r²SCANh run on Ga2 Li1 P1 S2 [Cmc21] finished: static dielectric constant = 8.1
r2SCAN meta-GGA run on TiGeO4 [P21/c] finished: static dielectric constant = 130.6
r2SCAN meta-GGA run on Al13 Cu3 H10 O26 [R-3m] finished: static dielectric constant = 31.7
HSEsol run on Br8 Rb2 Sn4 Te1 [I4/m] finished: static dielectric constant = 14.9
r2SCAN meta-GGA run on AgCl [P63/mmc] finished: static dielectric constant = 8.8; vs experiment: AgCl (Fm-3m): static permittivity 11.2 (298 K, at 1 MHz)
r2SCAN meta-GGA run on Ba1 Hf1 K7 Nb7 O24 [R3m] finished: static dielectric constant = 34.1
r²SCANh run on CuTa3O8 [P21/c] finished: static dielectric constant = 30.2
r2SCAN meta-GGA run on Ba1 K1 Nb1 O6 Ti1 [Pm] finished: static dielectric constant = 45.3
r2SCAN meta-GGA run on zinc-blende SiC finished: static dielectric constant = 9.8; vs experiment: static permittivity 9.7 (3C, 298 K)
r2SCAN meta-GGA run on Hf3TiO8 [I-42m] finished: static dielectric constant = 42.9
r2SCAN meta-GGA run on Bi1 In1 S3 [Pnma] finished: static dielectric constant = 28.7
r²SCANh run on Cs3 Ge3 Hf3 O16 Sb1 [R3m] finished: static dielectric constant = 7.3
HSE06 hybrid DFT run on Cs2 Mg2 O12 S3 [P213] finished: static dielectric constant = 6.6
r²SCAN0 run on Y3ScO6 [Ia-3] finished: static dielectric constant = 12.8
HSE06 hybrid DFT run on Al1 La1 N2 [I-42d] finished: static dielectric constant = 24.6
r2SCAN meta-GGA run on NdN [P63mc] finished: static dielectric constant = 16.8
r²SCANh run on Cl1 I5 Zn2 [P21/m] finished: static dielectric constant = 6.3
HSEsol run on Ba1 S4 Y2 [Pnma] finished: static dielectric constant = 13.6
r2SCAN meta-GGA run on C6 Ge1 Hf1 [P63mc] finished: static dielectric constant = 12.1
PBE0 run on Ba1 C1 N2 O3 Si1 Sr1 [R3c] finished: static dielectric constant = 8.0
PBEsol+U run on CaCrP2O7 [P-1] finished: static dielectric constant = 8.3
HSE06 hybrid DFT run on Ag3 Li2 O6 Re1 [C2/m] finished: static dielectric constant = 40.3
r²SCAN, with HSE06's ε∞ run on RbGdTi2O6 [Cmc21] finished: static dielectric constant = 35.5
r2SCAN meta-GGA run on wurtzite MgS [P63mc] finished: static dielectric constant = 6.3; vs experiment: MgS (rock salt, Fm-3m): static permittivity 11